Simulation summary

In6P2As3Sb (P2/m, monoclinic), neutral antimony antisite on the phosphorus site, 24-atom cell, from the pure elements | r2SCAN-L (remark: doubtful: it includes the strain energy of another functional's geometry) | ΔEf: 0.16 eV
HgZn2S3 (P21, monoclinic) | LDA | calculated energy band gap: 0.58 eV
UPb2TeO8 (P21/c, monoclinic), neutral vacancy on the oxygen sublattice (site 1 of 4), 24-atom cell, from the pure elements | PBEsol | ΔEf: 3.01 eV
Hf4Cr3C2N5 (R3m) | r2SCAN+rVV10 | N(E) within ~0.4 eV of EF: 0.310 states/eV per atom | DOS spin polarization near EF: 27.47 % | largest on-site spin moment: 2.573 μ_B
Ba2GeP2 (P21/c, monoclinic) | r2SCAN0 | calculated energy band gap: 1.63 eV
Cd2Hg3S3Se2 (Imm2, orthorhombic) | r2SCAN+D3(BJ)-ATM (remark: doubtful: the gap is so narrow that the bands may be inverted) | hole effective mass (harmonic mean over directions): 0.089 m₀
MgFe2 (P63/mmc, hexagonal) | WC | magnetization M: 1.46 μ_B/atom
aluminum vanadate (P2/c, monoclinic), neutral vacancy on the oxygen sublattice (next to 2 Al and 1 V), 24-atom cell, from the pure elements | HSE06 | ΔEf: 2.65 eV